Q: What does HSE06 give for Cs2Pu2HfSe6 (C2/m)?
A: The calculated direct gap Eg^dir is 2.15 eV.